DFT results

1. C2H10GaN (space group C2/c, #15): r²SCAN+rVV10 elastic stiffness constant C44 4.9 GPa, elastic stiffness constant C55 5.0 GPa, elastic stiffness constant C66 5.4 GPa, elastic stiffness constant C15 0.7 GPa, elastic stiffness constant C25 1.2 GPa, elastic stiffness constant C35 -2.0 GPa
2. Ba8PdAg2 (space group C2/m): r2SCAN meta-GGA elastic stiffness constant C11 22.2 GPa, elastic stiffness constant C12 10.3 GPa, elastic stiffness constant C13 8.5 GPa, elastic stiffness constant C22 18.8 GPa, elastic stiffness constant C23 8.5 GPa, elastic stiffness constant C33 23.6 GPa
3. AgCr(SO4)2 (space group C2/m, #12): r²SCAN+U elastic stiffness constant C46 -11.9 GPa
4. Y-Rh-Pd compound Y4Rh3Pd (space group P4/mmm, #123): r2SCAN meta-GGA elastic stiffness constant C11 155 GPa, elastic stiffness constant C12 85.2 GPa, elastic stiffness constant C13 92.5 GPa, elastic stiffness constant C33 149 GPa, elastic stiffness constant C44 36.2 GPa, elastic stiffness constant C66 32.3 GPa
5. Rh-Cu compound Rh3Cu (space group C2/m, #12): r2SCAN meta-GGA elastic stiffness constant C11 444 GPa, elastic stiffness constant C12 132 GPa, elastic stiffness constant C13 161 GPa, elastic stiffness constant C22 442 GPa, elastic stiffness constant C23 177 GPa, elastic stiffness constant C33 403 GPa
6. C12H14N2O6P2Zn (space group P-1, #2): r²SCAN+rVV10 elastic stiffness constant C11 44.0 GPa, elastic stiffness constant C12 15.4 GPa, elastic stiffness constant C13 15.5 GPa, elastic stiffness constant C22 51.0 GPa, elastic stiffness constant C23 19.7 GPa, elastic stiffness constant C33 28.4 GPa
7. K2TeClF5 (space group P21/c, #14): r2SCAN meta-GGA elastic stiffness constant C44 9.1 GPa, elastic stiffness constant C55 5.9 GPa, elastic stiffness constant C66 16.6 GPa, elastic stiffness constant C15 -1.5 GPa, elastic stiffness constant C25 -0.3 GPa, elastic stiffness constant C35 -1.2 GPa
8. Sr-Ca-Au-Bi compound SrCaAu2Bi2 (space group P-3m1, #164): r²SCAN+rVV10 elastic stiffness constant C11 120 GPa, elastic stiffness constant C12 67.6 GPa, elastic stiffness constant C13 20.7 GPa, elastic stiffness constant C33 54.7 GPa, elastic stiffness constant C44 21.1 GPa, elastic stiffness constant C14 8.1 GPa
9. Sr4In3Sn (space group Pmm2): r2SCAN meta-GGA elastic stiffness constant C44 14.8 GPa, elastic stiffness constant C55 25.5 GPa, elastic stiffness constant C66 30.0 GPa
10. Pr-Au-Sn compound PrAuSn (space group P63/mmc, #194): r2SCAN meta-GGA elastic stiffness constant C11 157 GPa, elastic stiffness constant C12 80.7 GPa, elastic stiffness constant C13 49.4 GPa, elastic stiffness constant C33 83.9 GPa, elastic stiffness constant C44 35.3 GPa
11. SmIr2Ge2 (space group P4/nmm): r2SCAN meta-GGA elastic stiffness constant C11 239 GPa, elastic stiffness constant C12 138 GPa, elastic stiffness constant C13 136 GPa, elastic stiffness constant C33 259 GPa, elastic stiffness constant C44 61.2 GPa, elastic stiffness constant C66 52.8 GPa
12. copper silicide Cu2Si (space group Cmcm, #63): r2SCAN meta-GGA elastic stiffness constant C44 50.3 GPa, elastic stiffness constant C55 64.5 GPa, elastic stiffness constant C66 86.2 GPa
13. Y6AuSe5 (space group C2/m): r2SCAN meta-GGA elastic stiffness constant C46 19.1 GPa
14. yttrium copper sulfide Y5CuS4 (space group C2/m, #12): r2SCAN meta-GGA elastic stiffness constant C46 -18.0 GPa
15. CuCoAs2O7 (space group P1, #1): r²SCAN+U elastic stiffness constant C11 157 GPa, elastic stiffness constant C12 96.5 GPa, elastic stiffness constant C13 78.2 GPa, elastic stiffness constant C22 182 GPa, elastic stiffness constant C23 81.2 GPa, elastic stiffness constant C33 155 GPa
16. La-In-Sn compound La12In3Sn (space group P4/mmm, #123): r2SCAN meta-GGA elastic stiffness constant C11 60.7 GPa, elastic stiffness constant C12 24.8 GPa, elastic stiffness constant C13 25.8 GPa, elastic stiffness constant C33 61.4 GPa, elastic stiffness constant C44 27.3 GPa, elastic stiffness constant C66 27.8 GPa
17. K2BiWO4(PO4) (space group Ibca, #73): r2SCAN meta-GGA elastic stiffness constant C44 15.8 GPa, elastic stiffness constant C55 6.3 GPa, elastic stiffness constant C66 20.1 GPa
18. cesium scandium telluride CsScTe2 (space group R-3m, #166): r²SCAN+rVV10 elastic stiffness constant C11 58.4 GPa, elastic stiffness constant C12 17.0 GPa, elastic stiffness constant C13 21.5 GPa, elastic stiffness constant C33 68.2 GPa, elastic stiffness constant C44 23.0 GPa, elastic stiffness constant C14 9.5 GPa
19. Ba2CaV2Si4O14 (space group P1, #1): r²SCAN+U elastic stiffness constant C11 164 GPa, elastic stiffness constant C12 48.9 GPa, elastic stiffness constant C13 38.4 GPa, elastic stiffness constant C22 172 GPa, elastic stiffness constant C23 38.3 GPa, elastic stiffness constant C33 124 GPa
20. BaMo(AsO4)2 (space group P-3, #147): r²SCAN+U elastic stiffness constant C15 2.7 GPa
21. Y5GeP4 (space group I4/m, #87): r2SCAN meta-GGA elastic stiffness constant C16 21.8 GPa
22. Fe2(SeO3)3 (space group P63/m): r²SCAN+U elastic stiffness constant C11 42.5 GPa, elastic stiffness constant C12 21.2 GPa, elastic stiffness constant C13 13.6 GPa, elastic stiffness constant C33 116 GPa, elastic stiffness constant C44 21.4 GPa
23. ordered Mg0.5Cd0.5O (space group Cm, #8): r2SCAN meta-GGA elastic stiffness constant C11 180 GPa, elastic stiffness constant C12 68.2 GPa, elastic stiffness constant C13 91.9 GPa, elastic stiffness constant C22 166 GPa, elastic stiffness constant C23 95.8 GPa, elastic stiffness constant C33 164 GPa
24. Mn-Au-Sn compound MnAuSn2 (space group P-3m1, #164): r2SCAN meta-GGA elastic stiffness constant C11 101 GPa, elastic stiffness constant C12 56.6 GPa, elastic stiffness constant C13 46.6 GPa, elastic stiffness constant C33 146 GPa, elastic stiffness constant C44 40.2 GPa, elastic stiffness constant C14 3.8 GPa
25. C20H28N2O4 (space group P-1, #2): r²SCAN+rVV10 elastic stiffness constant C24 -7.6 GPa, elastic stiffness constant C25 0.6 GPa, elastic stiffness constant C26 -1.5 GPa, elastic stiffness constant C34 -4.6 GPa, elastic stiffness constant C35 5.4 GPa, elastic stiffness constant C36 -3.7 GPa
26. Ba2GeO4 (dibarium germanate) (space group P21/m, #11): r2SCAN meta-GGA elastic stiffness constant C46 -5.9 GPa
27. C2H12Cl4N4O2OsS2 (space group P-4): r²SCAN+rVV10 elastic stiffness constant C11 25.2 GPa, elastic stiffness constant C12 14.3 GPa, elastic stiffness constant C13 10.2 GPa, elastic stiffness constant C33 58.6 GPa, elastic stiffness constant C44 6.1 GPa, elastic stiffness constant C66 10.3 GPa
28. CuWO4 (space group P21/c): r2SCAN meta-GGA elastic stiffness constant C44 129 GPa, elastic stiffness constant C55 64.0 GPa, elastic stiffness constant C66 158 GPa, elastic stiffness constant C15 12.4 GPa, elastic stiffness constant C25 -40.3 GPa, elastic stiffness constant C35 -26.6 GPa
29. Ca-Pt-Ga compound Ca2PtGa (space group R3m, #160): r²SCAN+rVV10 elastic stiffness constant C11 87.2 GPa, elastic stiffness constant C12 50.0 GPa, elastic stiffness constant C13 18.1 GPa, elastic stiffness constant C33 24.1 GPa, elastic stiffness constant C44 8.8 GPa, elastic stiffness constant C14 4.5 GPa
30. Ba3InSb2O9 (space group P-3m1): r2SCAN meta-GGA elastic stiffness constant C11 257 GPa, elastic stiffness constant C12 88.0 GPa, elastic stiffness constant C13 88.0 GPa, elastic stiffness constant C33 255 GPa, elastic stiffness constant C44 85.6 GPa, elastic stiffness constant C14 -0.9 GPa
31. FeGeOS (space group P212121, #19): r2SCAN meta-GGA elastic stiffness constant C44 12.5 GPa, elastic stiffness constant C55 26.6 GPa, elastic stiffness constant C66 41.3 GPa
32. zirconium titanium nitride Zr2TiN3 (space group Immm, #71): r2SCAN meta-GGA elastic stiffness constant C11 466 GPa, elastic stiffness constant C12 127 GPa, elastic stiffness constant C13 189 GPa, elastic stiffness constant C22 562 GPa, elastic stiffness constant C23 130 GPa, elastic stiffness constant C33 465 GPa